Calculated properties

PBEsol run on Cs2IrCl4Br2 in I4/mmm, (100) surface, 3.7 Å film finished: electron work function = 5.8 eV
r²SCAN run on Mg2Ge2PAs3 in C2, Sn substituting for Ge, 1 in 8 finished: length of lattice vector a = 12.51 angstrom, b-axis length = 5.950 angstrom, c lattice constant = 5.910 angstrom, average nearest-neighbor distance at the 4-coordinate dopant site = 2.575 angstrom, relative change in volume per atom = 1.510 %
r²SCAN run on CaPtSiGe2 in No. 107, substitutional lanthanum on the calcium site, doped with 10% lanthanum (remark: doubtful: the k-mesh, or the interpolation on it, may be too coarse) finished: length of lattice vector a = 4.403 angstrom, c lattice constant = 9.832 angstrom
r2SCAN+D3(BJ) run on Hf2SeTe3 in P-3m1, Sb substituting for Se, 1 in 6 finished: length of lattice vector a = 7.807 angstrom, c lattice constant = 6.747 angstrom, average nearest-neighbor distance at the 3-coordinate dopant site = 2.866 angstrom, relative change in volume per atom = 0.574 %